First-principles data

| crystal | theory | enthalpy of formation [eV/atom] | lab value |
|---|---|---|---|
| zinc-blende cuprous chloride | r2SCAN+U | -0.54 | formation enthalpy = -137.2 kJ/mol |